crystal & symmetry & case & theory & surface energy [J/m²] \\
\hline
K13Sr6O6 & P4/mmm & (001) surface, another cut & r2SCAN meta-GGA & 0.13 \\